BaTi2O3F4 (C2/m) by r2SCANh (remark: without LO-TO splitting) => highest-frequency Γ mode without LO–TO splitting 835 cm-1